Computed values

At the r²SCAN level, CsCl-type BrTl (Pm-3m) shows an optical dielectric constant of 5.45. Measurements on it find an electronic permittivity of 5.4 (table mostly at 300 K).